When a surface W atom (bonded to 10 W, and to 3 C of the adsorbate; level with the adsorbate-free surface's top heavy atom) beside reacted thiophene (split into C4H4 (on W) and S (on W)) on bare W(110) surface (adsorbed at an areal density of 0.88/nm²) is calculated with PBEsol ΔSCF on r²SCAN+rVV10 geometries (remark: its lab check passed, but had no case like this; other products may be lower), the Fermi-referenced W 4f7/2 XPS binding energy calibrated to a single measured peak is 31.21 eV and the binding energy offset of the tungsten 4f7/2 photoemission peak from the substrate's own peak is -0.18 eV.